## layered hexagonal (held flat) Al0.75Sc0.25N with La on 8.33% of the cation sites, stress-free, one quasi-random Al32Sc12La4N48 cell
DFT (r2SCAN) results
remark: the same calculation in HSE06 missed its lab check
calculated band gap (counting any defect levels): 1.9 eV

## 5-layer MoS2 with AbA BaB AbA BaB AbA stacking, site order: bottom to top, uppercase = anion
HSE06 on r2SCAN+rVV10 geometries results
remark: not checked against measurements
calculated band gap: 1.6 eV

## antipolar orthorhombic (Pbca) ZrO2 with Si on 6.25% of the cation sites, clamped to the polar phase's (111) plane at -2% biaxial strain, in its own lowest orientation, one quasi-random Zr30Si2O64 cell
DFT (PBEsol) results
remark: not checked against measurements
calculated band gap (counting any defect levels): 3.5 eV

## a parallel bilayer of InSe in AbbA BccB stacking, under a vertical pressure of 4 GPa, sites lettered from the bottom, anions in capitals
DFT-LDA results
remark: not checked against measurements
calculated band gap: 0.9 eV

## tetragonal (P42/nmc) Hf0.5Zr0.5O2 with Ga on 12.5% of the cation sites and compensating vacancies on 3.12% of the O sites, clamped to the polar phase's (111) plane at 0% biaxial strain, in its own lowest orientation, one quasi-random Hf14Zr14Ga4O62 cell
HSE06 on r2SCAN+rVV10 geometries results
remark: not checked against measurements; the tetragonal cell is distorted, and is tetragonal only on average
calculated band gap (counting any defect levels): 5.4 eV

## Pca2₁ ZrO2 with 3.12% Ba on cation sites, compensated by vacancies on 1.56% of O sites, epitaxially strained to the (001) plane of the polar phase at 0% biaxial strain, in its own lowest-energy orientation, single Zr31BaO63 SQS
DFT-LDA results
remark: not checked against measurements
calculated band gap (counting any defect levels): 3.7 eV

## wurtzite-structure Al0.67Sc0.33N with 16.7% of its cation sites occupied by Y, (0001) layer biaxially strained by +2%, one Al24Sc16Y8N48 quasirandom cell, no configurational averaging
HSE06 on r2SCAN+rVV10 geometries results
remark: this method missed its lab check
calculated band gap (counting any defect levels): 3.4 eV

## w-Al0.75Sc0.25N with Mg at 12.5% of the metal sites and charge-balancing vacancies at 4.17% of the N sites, no applied stress, one SQS realization with cell contents Al30Sc12Mg6N46
DFT (r2SCAN) results
remark: the same calculation in HSE06 missed its lab check
calculated band gap (counting any defect levels): 1.8 eV